Cd3ZnS2Te2 (space group R3m) | PET-OMAD-S (machine-learned potential) (remark: without LO-TO splitting) | ω_max(Γ) 302 1/cm